Computed values

With rev-vdW-DF2, we obtain for S5Se2Sn3TaTe (space group Pm) a reflectivity at 589 nm of 31.65 %, a refractive index n (λ = 589 nm) of 3.111, an extinction coefficient κ (λ = 589 nm) of 1.142, a refractive index n (λ = 193 nm) of 1.773 and an extinction coefficient κ (λ = 193 nm) of 2.457.

Calculations on Ga5N3SSe2 (space group Pmm2) with r2SCAN meta-GGA yield a reflectivity at 589 nm of 23.51 %, a refractive index n (λ = 589 nm) of 2.855, an extinction coefficient κ (λ = 589 nm) of 0.264, a refractive index n (λ = 193 nm) of 2.619 and an extinction coefficient κ (λ = 193 nm) of 2.050.

With r2SCAN meta-GGA, we obtain for a Sn dopant on an As site in Th3P4-type As4Th3 (1-in-16 replacement) a reflectivity at 589 nm of 42.69 %, a refractive index n (λ = 193 nm) of 1.703 and an extinction coefficient κ (λ = 193 nm) of 2.611.

Calculations on NbO2I (space group Pnma) with rev-vdW-DF2 yield a reflectivity at 589 nm of 25.73 %, a refractive index n (λ = 589 nm) of 2.981, an extinction coefficient κ (λ = 589 nm) of 0.454, a refractive index n (λ = 193 nm) of 1.679 and an extinction coefficient κ (λ = 193 nm) of 1.312.

Calculations on SSb2Se2 (space group C2/m) with rev-vdW-DF2 yield a reflectivity at 589 nm of 60.59 %, a refractive index n (λ = 589 nm) of 5.507, an extinction coefficient κ (λ = 589 nm) of 3.682, a refractive index n (λ = 193 nm) of 0.929 and an extinction coefficient κ (λ = 193 nm) of 1.386.

With BEEF-vdW, we obtain for Ag3Pt (space group Pm-3m) a reflectivity at 589 nm of 61.35 %, a refractive index n (λ = 589 nm) of 1.705, an extinction coefficient κ (λ = 589 nm) of 3.214, a refractive index n (λ = 193 nm) of 1.177 and an extinction coefficient κ (λ = 193 nm) of 1.330.

Calculations on Cd substituting for Cu in CuNO3 (space group R-3c) (1 in 8) with mBJ yield a reflectivity at 589 nm of 66.02 %, a refractive index n (λ = 589 nm) of 0.434, an extinction coefficient κ (λ = 589 nm) of 1.747, a refractive index n (λ = 193 nm) of 1.641 and an extinction coefficient κ (λ = 193 nm) of 0.905.

With HSE06+BSE, we obtain for LuNbO4 (space group I41/amd) a reflectivity at 589 nm of 12.14 % and a refractive index n (λ = 589 nm) of 2.069.